At the r2SCAN level, monoclinic Au₆Zn₂In (C2/m) shows a ⟨ε2^inter⟩ (800–2500 nm) of 40.
According to r2SCAN, MoIrGa (I4mm) has a ⟨ε2^inter⟩ (800–2500 nm) of 26.
According to r²SCAN+rVV10, rhombohedral Y₈GeSi₃Te₄ (R-3m) has a ⟨ε2^inter⟩ (800–2500 nm) of 13.
At the r2SCAN level, orthorhombic Pd₃Cu₂Au₇ (Fmmm) shows a ⟨ε2^inter⟩ (800–2500 nm) of 14.
At the r2SCAN level, tetragonal MgPd₆Sb (P4/mmm) shows a ⟨ε2^inter⟩ (800–2500 nm) of 44.
At the r2SCAN level, orthorhombic Ti₅TaIr₆ (Immm) shows a ⟨ε2^inter⟩ (800–2500 nm) of 30.
According to r2SCAN, La2MgIr2 (Immm) has a ⟨ε2^inter⟩ (800–2500 nm) of 25.
According to r2SCAN, tetragonal ScFeBC (P4/nmm) has a ⟨ε2^inter⟩ (800–2500 nm) of 25.
According to r2SCAN, tetragonal YPtAg₂ (I4/mmm) has a ⟨ε2^inter⟩ (800–2500 nm) of 14.
According to r2SCAN, La2Pt2SbP (P3m1) has a ⟨ε2^inter⟩ (800–2500 nm) of 18.
According to r2SCAN, orthorhombic Zr₂IrPt (Pmc2₁) has a ⟨ε2^inter⟩ (800–2500 nm) of 33.
According to r2SCAN, shandite-type Pd₃Pb₂S₂ has a ⟨ε2^inter⟩ (800–2500 nm) of 30.